Simulation summary

Task: estimate the r2SCAN ΔSCF on r2SCAN+rVV10 geometries result for a surface Ru atom (bonded to 6 Al and 4 Ru, and to C of the adsorbate; 0.1 Å above the adsorbate-free surface's top heavy atom) beside reacted GaMe3 (split into CH3Ga (on Ru), CH3 (on Ru) and CH3 (on Al and Ru)) on clean RuAl(110) surface (surface concentration Γ = 1.00 nm⁻²) (remark: its lab check passed, but had no case like this; other products may be lower).
Answer: Ru 3d5/2 core-level shift with respect to the substrate line 0.13 eV, ΔBE_initial(Ru 3d5/2) vs. substrate peak 0.22 eV and Ru 3d5/2 final-state shift vs. the substrate line -0.09 eV